| formula | space group | case | method | surface energy σ [J/m^2] |
|---|---|---|---|---|
| Nb8Fe(001) surface | Fmmm | 13.6 Å thick | MEAM (force field) | 2.3 |